| compound | case | functional | remark | result |
|---|---|---|---|---|
| InGaZnO$_{4}$ (amorphous) | O atom (bonded to 2 In, 1 Ga and 1 Zn; 3.80 Å from the defect) at interstitial H (charge -1; as H on metal; nearest metals Zn at 1.7 Å, Zn at 1.8 Å, In at 2.2 Å, Zn at 2.5 Å and In at 3.2 Å) | HSE06 on r2SCAN geometries | such values missed their lab check; a learned potential made the glass; usually not the lowest form at this charge | ¹⁷O quadrupolar coupling constant C_Q -1.52 MHz |
| Ga$_{2}$O$_{3}$ (amorphous) | O atom (bonded to 3 Ga; 2.38 Å from the defect) at interstitial H (charge -1; as H on metal; nearest metals Ga at 1.5 Å, Ga at 2.9 Å, Ga at 2.9 Å, Ga at 3.0 Å and Ga at 3.0 Å) | LAK on r2SCAN geometries | such values missed their lab check; a learned potential made the glass; usually not the lowest form at this charge; includes a lasting rearrangement of the glass | ¹⁷O quadrupolar coupling constant C_Q 6.15 MHz |
| non-crystalline In–Ga–Zn oxide with [In]:[Ga]:[Zn] = 2:2:1 | O atom (bonded to 1 In, 1 Ga and 2 Zn; 3.38 Å from the defect) at interstitial H (charge +1; as a hydroxyl; nearest metals Ga at 2.4 Å, Zn at 2.5 Å, Ga at 2.5 Å, Ga at 2.8 Å and In at 2.9 Å) | LAK on r2SCAN geometries | such values missed their lab check; a learned potential made the glass; includes a lasting rearrangement of the glass | ¹⁷O quadrupolar coupling constant C_Q 3.33 MHz |
| non-crystalline In–Ga–Zn oxide with [In]:[Ga]:[Zn] = 3:1:1 | O atom (bonded to 3 In and 1 Zn; 2.84 Å from the defect) at an O vacancy holding two H (charge 0; as two H on metals; the missing O was bonded to 3 In and 1 Ga; nearest metals Ga at 1.8 Å, In at 2.3 Å, In at 2.7 Å, In at 2.7 Å and In at 3.4 Å) | HSE06 on r2SCAN geometries | such values missed their lab check; a learned potential made the glass; the sign means little, as η is near 1 | ¹⁷O quadrupolar coupling constant C_Q 2.09 MHz |
| non-crystalline In–Ga–Zn oxide with [In]:[Ga]:[Zn] = 2:1:1 | O atom (bonded to 2 In, 1 Ga and 1 Zn; 3.19 Å from the defect) at an O vacancy holding one H (charge +1; as H on metal; the missing O was bonded to 1 In, 1 Ga and 2 Zn; nearest metals In at 1.9 Å, Zn at 2.0 Å, Zn at 2.1 Å, Ga at 2.2 Å and Ga at 3.6 Å) | DFT (r2SCAN) | such values missed their lab check; a learned potential made the glass; the sign means little, as η is near 1 | ¹⁷O quadrupolar coupling constant C_Q 1.15 MHz; electric field gradient asymmetry parameter 0.90 |
| amorphous In-Ga-Zn oxide (In:Ga:Zn = 4:1:1) | O atom (bonded to 4 In; 3.74 Å from the defect) at interstitial H (charge -1; as H on metal; nearest metals In at 1.9 Å, In at 2.0 Å, Ga at 2.8 Å, In at 3.0 Å and In at 3.1 Å) | DFT (r2SCAN) | such values missed their lab check; a learned potential made the glass; usually not the lowest form at this charge | ¹⁷O quadrupolar coupling constant C_Q -2.86 MHz; electric field gradient asymmetry parameter 0.56 |
| amorphous In-Ga oxide (In:Ga = 2:1) | O atom (bonded to 3 In and 1 Ga at 2.00 to 2.44 Å), defect-free, quenched sample 2 | DFT (r2SCAN) | such values missed their lab check; a learned potential made the glass | ¹⁷O quadrupolar coupling constant C_Q 3.21 MHz; electric field gradient asymmetry parameter 0.78 |
| amorphous In-Ga-Zn oxide (In:Ga:Zn = 10:1:1) | O atom (bonded to 4 In; 2.64 Å from the defect) at interstitial H (charge -1; as a hydroxyl; nearest metals In at 2.5 Å, In at 2.6 Å, In at 2.8 Å, In at 2.8 Å and Zn at 3.4 Å) | LAK on r2SCAN geometries | such values missed their lab check; a learned potential made the glass; it may ionize in a larger cell; metals trap two of the electrons, and in HSE06 such forms are almost never as stable as charge +1 | ¹⁷O quadrupolar coupling constant C_Q 1.25 MHz |
| amorphous In-Zn-O with In:Zn = 1:1 | O atom (bonded to 3 In and 1 Zn; 3.30 Å from the defect) at interstitial H (charge +1; as a hydroxyl; nearest metals In at 2.5 Å, In at 2.7 Å, In at 2.7 Å, Zn at 2.8 Å and Zn at 2.9 Å) | HSE06 on r2SCAN geometries | such values missed their lab check; a learned potential made the glass; includes a lasting rearrangement of the glass | ¹⁷O quadrupolar coupling constant C_Q -2.23 MHz |
| non-crystalline In–Ga–Zn oxide with [In]:[Ga]:[Zn] = 4:2:3 | O atom (bonded to 1 In, 1 Ga and 1 Zn at 1.84 to 2.09 Å), undefected host, quenched structure no. 2 | HSE06 on r2SCAN geometries | such values missed their lab check; a learned potential made the glass | ¹⁷O quadrupolar coupling constant C_Q 5.58 MHz |
| non-crystalline In–Ga–Zn oxide with [In]:[Ga]:[Zn] = 1:3:6 | O atom (bonded to 1 In, 1 Ga and 2 Zn; 3.21 Å from the defect) at interstitial H (charge +1; as a hydroxyl; nearest metals Zn at 2.4 Å, Ga at 2.4 Å, Ga at 2.5 Å, Ga at 2.5 Å and Zn at 2.6 Å) | LAK on r2SCAN geometries | such values missed their lab check; a learned potential made the glass; includes a lasting rearrangement of the glass | ¹⁷O quadrupolar coupling constant C_Q -3.15 MHz |
| amorphous In-Ga-Zn oxide (In:Ga:Zn = 5:1:3) | O atom (bonded to 2 Ga and 1 Zn; 3.88 Å from the defect) at interstitial H (charge +1; as a hydroxyl; nearest metals Zn at 2.4 Å, In at 2.6 Å, Ga at 2.6 Å, In at 2.8 Å and In at 3.1 Å) | LAK on r2SCAN geometries | such values missed their lab check; a learned potential made the glass | ¹⁷O quadrupolar coupling constant C_Q 4.16 MHz |